Crystal, Space group, System, Functional, Remark, Result, experiment
Zn2SSe, R3m, -, DFT-PBE, -, lowest optical phonon at the zone centre (negative if imaginary) 61.89 cm⁻¹; mean electronic relative permittivity 6.609; long-wavelength refractive index (mean over directions) 2.571, -
Sb2Se2Te, -, 2D slab, DFT (LDA), -, lattice constant a 4.051 Å; mean distance to the nearest neighbour 2.878 Å; height between the outermost atoms 6.901 Å; shortest distance from Sb to its first shell of neighbours 2.777 Å; longest distance from Sb to its first shell of neighbours 2.963 Å, -
Sr2CoMnO5, P4/mmm, -, DFT-PBE, -, volume 12.6 Å³/atom, -
hexagonal perovskite rubidium nickel chloride, -, -0.75% (0001) biaxial strain, B3LYP, -, computed band gap 4.01 eV, -
L10 FeNi, P4/mmm, -, PET-OMat-S (machine-learned potential), -, bulk modulus 171 GPa, -
1T-HfS2, P-3m1, "+2.4% biaxial strain in the (0001) plane, other dimensions held", GW (G0W0@LDA), -, computed band gap 2.05 eV, unstrained HfS2 (P-3m1): band gap = 1.9 eV
Cd2Hg2Se3Te, Pm, -, DFT-PBEsol, -, lowest optical phonon at the zone centre (negative if imaginary) 15.99 cm⁻¹, -
LiBiBr4, C2/m, -, MACE-MPA-0+D3(BJ) (machine-learned potential), without LO-TO splitting, highest zone-center phonon 250 cm-1, -